At the r2SCAN+rVV10 shifted to the HSE06 gap level, C15H16N2O6 (P2_1, No. 4) shows a direct absorption edge (α = 1 μm⁻¹) of 4.72 eV, a computed energy difference ΔE (absorption onset minus band gap) of 0.07 eV, a direct absorption edge (α = 10 μm⁻¹) of 5.86 eV, an α at 589 nm (direct transitions only) of 0.00 per μm and an ideal solar cell efficiency η (thickness L = 0.5 μm, direct absorption) of 0.0 %. At the r2SCAN shifted to the HSE06 gap level, AgVO3 (P21/m) shows an index of refraction at 589 nm for light polarized perpendicular to the ab-plane of 2.18, a b-axis refractive index at 589 nm of 2.31 and a refractive index along the a axis at 589 nm of 2.64. According to r2SCAN+rVV10, Gd4ReBr4 (P4/ncc, No. 130) has a dNN(Gd–Re) of 2.89 Å and a dNN(Gd–Br) of 2.96 Å. At the r2SCAN shifted to the HSE06 gap level, CeScS3 (Pnma, No. 62) shows a direct absorption edge (α = 1 μm⁻¹) of 2.82 eV, a computed energy difference ΔE (absorption onset minus band gap) of 0.00 eV, a direct absorption edge (α = 10 μm⁻¹) of 4.23 eV, an α at 589 nm (direct transitions only) of 0.00 per μm and an ideal solar cell efficiency η (thickness L = 0.5 μm, direct absorption) of 6.0 %. At the r2SCAN level, CsCl-type RuGa shows a bare intraband plasma frequency ħω_p of 7.60 eV, a lowest plasmon energy ħω_pl of 1.95 eV, a width of the transparent window on the high-energy side of the plasmon of 0.00 eV, a solar energy absorption of an opaque layer of 35 %, a luminous transmittance of a 10 nm thick film of 49 % and an average interband dielectric loss factor ε″ over the 800–2500 nm band of 6.9. At the r2SCAN+U level, Ni3O4 (Fd-3m, No. 227) shows a CIELAB lightness of 62, a redness (a*) of 0.00, a CIE b* of 14 and a C* of 14. According to r2SCAN, Fe4NiIrSi2 (P-4m2) has a local magnetic moment on Ni of 0.56 μ_B, a local magnetic moment on Ir of 0.36 μ_B and a local magnetic moment on Si of -0.03 μ_B. At the r2SCAN level, the 193Ir Mössbauer spectrum of IrGaB (Cmcm, No. 63) shows an Ir isomer shift δ (vs. Ir metal) of -0.14 mm/s. According to r2SCAN+U, CuPdP2O7 (C2, No. 5) has a site-averaged Cu spin moment (incl. induced contributions) of 1 μ_B. According to r2SCAN, Gd6AmO12 (R-3, No. 148) has an energy above hull (E_hull) of 0.0 meV atom⁻¹, an E_coh per atom of 6.65 eV atom⁻¹, a crystal density of 8.27 g/cc and a heat of formation with spin-orbit effects included of -3.505 eV atom⁻¹. At the r2SCAN level, Sr2Ir3Ga9 (C2/c, No. 15) shows a free-carrier plasma frequency of 3.08 eV, an RMS Fermi velocity of 4.37 ×10⁵ m/s, an electrical resistivity times electron MFP of 24.5 ×10⁻¹⁶ Ω m², a smallest intraband plasma frequency of 1.78 eV, a maximum plasma frequency of 3.66 eV and a product of bulk resistivity and mean free path (ρ0λ) along the optimal axis of 18.2 ×10⁻¹⁶ Ω m². At the r2SCAN+rVV10 level, W3Te4Se2 (P3m1, No. 156) shows an electron mass m* in the basal (ab) plane of 0.31 m_e.